compound	symmetry	case	functional	bulk modulus [GPa]	experiment
Ba3GeSe4	Pm-3m	-	DFT-PBEsol	43	-
B2 AlRu	Pm-3m	-	r2SCAN+SOC	221	bulk modulus 208 GPa
ordered GaP0.5Sb0.5	P-4m2	same cell size and shape as In2PSb	SevenNet-0 (machine-learned potential)	9	-
Ta3W2Ru5	P4/mmm	-	MACE-MPA-0 (machine-learned potential)	238	-